DFT results

compound, space group, case, functional, remark, result
Cd4ZnS4Se, "Cm, no. 8", "neutral Se-on-Cd antisite defect (site 3 of 4), 30-atom simulation cell", HSE06, -, theoretical largest spacing between adjacent energy levels near the Fermi level 1.811 eV; theoretical energy gap between occupied and unoccupied states 1.811 eV
BaSn2O3, Pnna, "neutral Ba vacancy, 24-atom cell, from the pure elements", LDA, doubtful: it includes the strain energy of another functional's geometry, formation energy 6.8 eV
In6GaAs6Sb, "P1, no. 1", "neutral As self-interstitial, 28-atom simulation cell", r2SCAN, -, maximum atomic displacement in the host lattice 0.655 angstrom
Al4As3Sb, "I212121, no. 24", "neutral interstitial H, 32-atom simulation cell", r²SCAN+D4, -, theoretical energy gap between occupied and unoccupied states 0.000 eV
stannite Cu2CdSiTe4, -, "Hf incorporated on the Cd sublattice, 1 in every 4 substituted", MACE-MPA-0 (machine-learned potential), -, substitution energy E_sub 0.8 eV
In-Ga-Sn compound In8GaSn6, "R-3, no. 148", "(0001)-oriented surface, 12.7 Å thick", r2SCAN, -, density of electronic states g(E) within roughly 0.2 eV on either side of the Fermi level 0.457 states/eV per atom
Au-Ag-In compound Au5Ag4In6, "Cm, no. 8", "Zn incorporated on the Ag sublattice (site 3 of 4), 1 in every 12 substituted", PET-OMat-S (machine-learned potential), -, substitution energy E_sub -0.4 eV
BaSrAg2Sb2Se6, Pm, -, PBEsol, -, transverse elastic wave velocity in the polycrystal 1.837 km/s; Debye temperature from elastic constants 204.7 K
Ir3WO8 (iridium tungsten oxide), "Immm, no. 71", -, SCAN, doubtful: it includes the strain energy of another functional's geometry, mixing energy relative to IrO2 and WO2 in the P42/mnm structure -24.34 meV atom⁻¹
lanthanum cobaltite, "Pnma, no. 62", "Cl incorporated on the O sublattice (site 1 of 2), dopant: Cl, 4.17%", HSE06, -, total spin moment per cell 5 μB; highest spin moment of any atom 2.218 μB
TaV5C6 (tantalum vanadium carbide), "C2/m, no. 12", -, r2SCAN, -, separation of the closest pair of atoms 2.044 angstrom
NbVGe2Sb2, "P4mm, no. 99", -, MS-PBEl, -, density of electronic states g(E) within roughly 0.4 eV on either side of the Fermi level 0.278 states/eV per atom
Cu2CdTiSe2Te2, "Fmm2, no. 42", -, LDA, doubtful: the gap is so narrow that the bands may be crossed or inverted, theoretical VBM–CBM gap 0.1 eV
lanthanum(III) selenide, "P21/m, no. 11", "neutral La self-interstitial, Se-rich environment, 30 atoms per supercell", SevenNet-0 (machine-learned potential), -, formation energy 3.7 eV
TaMo3Se8 (tantalum molybdenum selenide), "Pmm2, no. 25", "S incorporated on the Se sublattice (site 3 of 4), 1 in every 16 substituted", SevenNet-l3i5 (machine-learned potential), doubtful: it includes the strain energy of another functional's geometry, substitution energy E_sub -0.1 eV
Mg4MnSTe4 (100) surface, "I-4, no. 82", 9.8 Å thick, HISS, -, total magnetic moment per atom 0.5 Bohr magnetons per atom
CdSnS2 (cadmium tin sulfide), "P63mc, no. 186", "(11-20)-oriented surface, 10.2 Å thick", r²SCAN+SOC, doubtful: it includes the strain energy of another functional's geometry, surface energy σ 0.2 J/m²
Li4SrAs2, R-3m, "(11-20) surface, 6.6 Å film", PET-OMAD-S+D3(BJ) (machine-learned potential), -, surface energy σ 1.2 J/m²
HfPt2S2Se4, "C2/m, no. 12", -, rVV10, without LO-TO splitting, ω_max(Γ) 304 cm⁻¹
Ca4BiTe2Br, "I4/mmm, no. 139", -, HSE06, -, theoretical largest spacing between adjacent energy levels near the Fermi level 1.822 eV; theoretical energy gap between occupied and unoccupied states 1.822 eV
Mg-La-Zn compound MgLaZn, "P31m, no. 157", -, MS0, -, density of electronic states g(E) within roughly 0.4 eV on either side of the Fermi level 0.827 states/eV per atom
NiS2, P21/c, "sheet, 1 layer", r²SCAN+rVV10, -, IP 5.5 eV
Ba4PtO6 (barium platinum oxide), "R-3c, no. 167", "neutral vacant O site, 44-atom simulation cell", DD-r²SCANH, -, theoretical largest spacing between adjacent energy levels near the Fermi level 3.889 eV; theoretical energy gap between occupied and unoccupied states 3.889 eV
Hf4GeC2P, "P-6m2, no. 187", "B incorporated on the C sublattice, 1 in every 8 substituted", SG4, -, density of electronic states g(E) within roughly 0.4 eV on either side of the Fermi level 0.322 states/eV per atom
NiAl3, Pmmm, "Ge substituting for Al (next to 10 Al and 2 Ni), 1 in 24", r2SCAN, -, substitution energy E_sub 0.6 eV
Nb-In compound Nb3In, "Pm-3n, no. 223", "Ta incorporated on the In sublattice, 1 in every 8 substituted", PBEsol, -, density of electronic states g(E) within roughly 0.4 eV on either side of the Fermi level 1.165 states/eV per atom
RbBe2F5 (rubidium beryllium fluoride), "C2, no. 5", "Cs incorporated on the Rb sublattice, dopant: Cs, 12.5%", DD-r²SCANH, -, theoretical largest spacing between adjacent energy levels near the Fermi level 13.62 eV; theoretical energy gap between occupied and unoccupied states 13.62 eV
Na3H2I, Immm, -, PBEsol, -, transverse elastic wave velocity in the polycrystal 1.991 km/s; Debye temperature from elastic constants 243.1 K
In3Ga5As7Sb, "Pm, no. 6", -, r2SCAN, -, a 7.222 angstrom; b 4.161 angstrom; unit-cell edge length c 13.87 angstrom; mass per unit volume 5.416 g/cm^3; average distance from each atom to its closest neighbor 2.511 angstrom; conventional unit cell angle β 99.95 deg
AcScTeO6, P312, -, LDA, -, theoretical VBM–CBM gap 3.0 eV
scheelite-type calcium molybdate, "I41/a, no. 88", "Hf incorporated on the Ca sublattice, 1 in every 4 substituted", DD-PBE0, doubtful: the result may have an error that comes from the set-up or the analysis, highest spin moment of any atom 0.521 μB
In2CrTeO8, "Cmmm, no. 65", -, MS0, doubtful: it includes the strain energy of another functional's geometry, E_form -1.6 eV atom⁻¹